First-principles data

HSE03 gives SrMg2Zn9 [C2/m, #12] a density of states N(E) averaged over approximately EF ± 0.4 eV of 0.267 states/eV per atom. r²SCAN+SOC predicts that Ca(Sb)⁰ (5-fold site) in Ca2MgPd4Sb3 [P-4m2, #115] (supercell size: 30 atoms) has a density of states N(E) averaged over approximately EF ± 0.4 eV of 0.385 states/eV per atom. TM gives Cd substituting for Al in ScPtGaAl [Cmc21] (1 in 8) a density of states N(E) averaged over approximately EF ± 0.4 eV of 0.427 states/eV per atom. HSE06 gives Br(Se) (4-fold site) in Ti3Se4 [P6_3/m, #176] (1/16 substitution) a density of states N(E) averaged over approximately EF ± 0.4 eV of 0.371 states/eV per atom. r2SCAN predicts that Mg(Cu) in Cu2SnTe3 [Cm, #8] (1/10 substitution) has a density of states N(E) averaged over approximately EF ± 0.4 eV of 0.287 states/eV per atom. HSE06 gives In(Al) in ZrRhAl2 [P4/mmm, #123] (1/16 substitution) a density of states N(E) averaged over approximately EF ± 0.4 eV of 0.443 states/eV per atom. r2SCAN predicts that Pd6BiAs [C2/m] has a density of states N(E) averaged over approximately EF ± 0.4 eV of 0.578 states/eV per atom. r2SCAN gives Sc(i)⁰ in ScTi2Al4 [I4/mmm, #139] (supercell size: 28 atoms) a density of states N(E) averaged over approximately EF ± 0.4 eV of 0.734 states/eV per atom. r²SCAN+SOC gives Au5Cu4Al [P4/mmm, #123] a density of states N(E) averaged over approximately EF ± 0.4 eV of 0.281 states/eV per atom. HSE06 gives Ag(Zn) in Y6RhZn [C2/m, #12] (1/4 substitution) a density of states N(E) averaged over approximately EF ± 0.4 eV of 0.954 states/eV per atom. mBEEF predicts that O(N) (next to 4 Hf, 1 Mo and 1 Ti) in Hf2TiMoN2 [Amm2, #38] (1/8 substitution) has a density of states N(E) averaged over approximately EF ± 0.4 eV of 0.531 states/eV per atom. r²SCAN+SOC predicts that Ca2LaAlN [P4/mmm] has a density of states N(E) averaged over approximately EF ± 0.4 eV of 0.742 states/eV per atom. rVV10 gives Ti2Mo2S7Te [P3m1, #156] a density of states N(E) averaged over approximately EF ± 0.4 eV of 0.371 states/eV per atom, a spin polarisation of the electronic states near the Fermi level of 15.79 % and a highest spin moment of any atom of 0.448 μB. MS-PBEl predicts that V(O)⁰ in Zr3GaO [Cmcm, #63] (supercell size: 30 atoms) has a density of states N(E) averaged over approximately EF ± 0.4 eV of 0.654 states/eV per atom. mBEEF gives Ga(Si) in Ti2CSi MAX phase (doped with 5.56% gallium) a density of states N(E) averaged over approximately EF ± 0.4 eV of 0.364 states/eV per atom. rVV10 gives I(S) (site 1 of 2) in 4Hb-tantalum disulphide (1/24 substitution) a density of states N(E) averaged over approximately EF ± 0.4 eV of 0.566 states/eV per atom. HSE06 gives Fe(Mo) in V3W3Mo [P-1, #2] (1/4 substitution) a density of states N(E) averaged over approximately EF ± 0.4 eV of 0.527 states/eV per atom. HSE12 gives O(N) in calcium subnitride [R-3m, #166] (1/16 substitution) a density of states N(E) averaged over approximately EF ± 0.4 eV of 0.210 states/eV per atom. HSE12 gives RuPt12Pd3 [P4/mmm, #123] a density of states N(E) averaged over approximately EF ± 0.4 eV of 0.934 states/eV per atom. r2SCAN predicts that Au(Pd) in PdNi7 [P4/mmm, #123] (doped with 25% gold) has a density of states N(E) averaged over approximately EF ± 0.4 eV of 1.179 states/eV per atom, a spin polarisation of the electronic states near the Fermi level of -74.94 %, a total magnetization of the cell of 21.63 μB and a highest spin moment of any atom of 0.821 μB. HSE12s predicts that Sc(Rh)⁰ in ScNbRuRh [F-43m, #216] (supercell size: 32 atoms) has a density of states N(E) averaged over approximately EF ± 0.4 eV of 0.699 states/eV per atom. HSE06 gives ScSb [P63/mmc] (remark: doubtful) a density of states N(E) averaged over approximately EF ± 0.4 eV of 0.112 states/eV per atom. HISS gives ScCoP [Pnma, #62] a density of states N(E) averaged over approximately EF ± 0.4 eV of 0.452 states/eV per atom. PBEsol gives V(Zn)⁰ in W2Rh3Zn [P4/mmm, #123] (supercell size: 24 atoms) a density of states N(E) averaged over approximately EF ± 0.4 eV of 0.692 states/eV per atom.